reaction RuCp2(g) + 1/3 Si3H8(g) → RuSi(s) + 2 CpH(g) + 1/3 H2(g) | optB88-vdW//rev-vdW-DF2 (remark: this method missed its lab check, putting depositions too far uphill) | E_elec(products) − E_elec(reactants): -1.24 eV | ΔG_rxn (200 °C, each gas at 1 bar): -1.91 eV | ΔG_rxn (300 °C, each gas at 1 bar): -2.07 eV | ΔG_rxn (400 °C, each gas at 1 bar): -2.21 eV
deposition of solid Rh from RhH(PF3)4 vapor and 1/8 equiv of (CH3)3CNH2 gas with release of 4 PF3, 1/2 CH4 and 1/8 NH3 as gases | optB88-vdW//rev-vdW-DF2 (remark: this method missed its lab check, putting depositions too far uphill) | E_elec(products) − E_elec(reactants): 1.52 eV | ΔG_rxn (200 °C, each gas at 1 bar): -1.28 eV | ΔG_rxn (300 °C, each gas at 1 bar): -1.81 eV | ΔG_rxn (400 °C, each gas at 1 bar): -2.34 eV
reaction Ir(C2H4)2Cp(g) + 25/2 O3(g) → Ir(s) + 2 C2H4(g) + 5 CO2(g) + 25/2 O2(g) + 5/2 H2O(g) | r2SCAN+rVV10//rev-vdW-DF2 (remark: this method missed its lab check, putting depositions too far uphill) | E_elec(products) − E_elec(reactants): -48.69 eV | ΔG_rxn (200 °C, each gas at 1 bar): -54.49 eV | ΔG_rxn (300 °C, each gas at 1 bar): -55.73 eV | ΔG_rxn (400 °C, each gas at 1 bar): -56.94 eV
reaction NbBr5(g) + 7 SiH4(g) → NbSi2(s) + 5 SiH3Br(g) + 13/2 H2(g) | rev-vdW-DF2 (remark: this method missed its lab check, putting depositions too far uphill) | E_elec(products) − E_elec(reactants): -2.05 eV | ΔG_rxn (200 °C, each gas at 1 bar): -4.12 eV | ΔG_rxn (300 °C, each gas at 1 bar): -4.51 eV | ΔG_rxn (400 °C, each gas at 1 bar): -4.92 eV